Calculated properties

Compound	Case	Theory	Remark	Bond length Cl-Mo [Å]	Height above the adsorbate-free surface's top heavy atom [Å]
Ir(111) with a quarter monolayer of O adsorbed at fcc hollows in a (2×2) pattern	Cl atom (in Cl3MoO; bonded to Mo; one of 2 alike) of reacted MoOCl4 (split into Cl3MoO (on Ir and O) and Cl (on Ir)), coverage 0.98 per nm²	r²SCAN+rVV10	other products may be lower	2.27	2.5